Formula	Symmetry	System	Functional	Remark	Substitution energy E_sub [eV]
rhombohedral ZnInAlS4	R3m	gallium on the indium site, 1 in 4	PBEsol+D3(BJ)	doubtful: it includes the strain energy of another functional's geometry	0.20
hP12-tungsten diboride	-	chlorine on the boron site (site 2 of 3), 1 in 32	r²SCAN	doubtful: it includes the strain energy of another functional's geometry	8.93
rhombohedral ZnSiSb2	R3m	tin on the silicon site, 1 in 13	PET-MAD-S 1.6 (machine-learned potential)	-	-0.49
ScInAl2N4	I-4	Si substituting for In, under -1% of biaxial strain in the (001) plane, 1 in 4	GGA-PBEsol	-	-0.72
orthorhombic ordered TiPtGe0.75Si0.25	Amm2	scandium on the titanium site (site 2 of 3), 1 in 8	PW91	doubtful: it includes the strain energy of another functional's geometry	-0.16
trigonal SnSi2	P3m1	aluminum on the silicon site (site 6 of 8), 1 in 32	PBE+rVV10L	doubtful: it includes the strain energy of another functional's geometry	0.06
trigonal TiSn3S4Se4	P3m1	aluminum on the tin site (next to 6 Se), 1 in 9	PET-OMAD-S+D3(BJ) (machine-learned potential)	-	-0.64
orthorhombic Ge2Si	Imma	arsenic on the germanium site (next to 4 Ge), 1 in 20	GGA-PBEsol	doubtful	0.52